Calculated properties

[r2SCAN meta-GGA] substitutional bismuth on an tungsten site in a-W₄N, averaged over the different sites (remark: not checked against measurements; a learned potential made the glass; only 2 sites gave a value; sites were chosen for an easy hop of the host's atom): energy gained on bringing a W vacancy from far away to a neighbouring site = 1.44 eV
[RPBE on r²SCAN geometries] substitutional zirconium on an tungsten site in a-Ni₅₅W₄₅, averaged over the different sites (remark: not checked against measurements; a learned potential made the glass; only 1 site gave a value; sites were chosen for an easy hop of the host's atom): energy gained on bringing a W vacancy from far away to a neighbouring site = 0.37 eV
[RPBE on r²SCAN geometries] substitutional indium on an tungsten site in a-W₂C, averaged over the different sites (remark: not checked against measurements; a learned potential made the glass; only 1 site gave a value; sites were chosen for an easy hop of the host's atom): energy gained on bringing a W vacancy from far away to a neighbouring site = -0.41 eV, activation barrier for a jump into an adjacent vacant W site = 0.64 eV, vacancy-hop activation energy relative to W self-diffusion (migration barrier difference minus binding energy) = 0.07 eV
[PBEsol on r²SCAN geometries] substitutional gold on an tungsten site in a-W₃₉Si₂₃N₃₈, averaged over the different sites (remark: not checked against measurements; a learned potential made the glass; only 1 site gave a value; sites were chosen for an easy hop of the host's atom): energy gained on bringing a W vacancy from far away to a neighbouring site = 1.25 eV, vacancy-hop activation energy relative to W self-diffusion (migration barrier difference minus binding energy) = -1.45 eV
[r2SCAN meta-GGA] substitutional phosphorus on an tungsten site in a-W₆₄B₂₀N₁₆, averaged over the different sites (remark: not checked against measurements; a learned potential made the glass; some hops don't start from their lowest state; some hops differ from the host atom's; only 2 sites gave a value; sites were chosen for an easy hop of the host's atom): energy gained on bringing a W vacancy from far away to a neighbouring site = 0.01 eV, vacancy-hop activation energy relative to W self-diffusion (migration barrier difference minus binding energy) = -0.60 eV
[r2SCAN meta-GGA] substitutional germanium on an tungsten site in a-W₃₆Si₁₄N₅₀, averaged over the different sites (remark: not checked against measurements; a learned potential made the glass; only 1 site gave a value; sites were chosen for an easy hop of the host's atom): energy gained on bringing a W vacancy from far away to a neighbouring site = 0.65 eV
[r2SCAN meta-GGA] V-for-W substitution in amorphous W₄N, averaged over the different sites (remark: not checked against measurements; a learned potential made the glass; some hops differ from the host atom's; sites were chosen for an easy hop of the host's atom): energy gained on bringing a W vacancy from far away to a neighbouring site = -0.10 eV, vacancy-hop activation energy relative to W self-diffusion (migration barrier difference minus binding energy) = -0.06 eV